Simulation summary

a-SiO2 (4.1 OH/nm²), band of the C-C stretch of CH3 bonded to C (mixed with the N-C stretch of CH2 bonded to C and N; the lower in wavenumber of 2 such; one mode per cell) at the reacting site before the step (O)2Hf(NEtMe)2* + H2O → (O)2Hf(NEtMe)(OH)* + HNEtMe (earlier: Hf(NEtMe)4 binds at O-H and loses NEtMe as HNEtMe, then the grafted group loses NEtMe as HNEtMe to another O-H), A_cell = 1.5 nm² / rev-vdW-DF2 (remark: one small patch, and a learned potential made the glass) / mean length of the bonds involved in the stretch 1.530 Å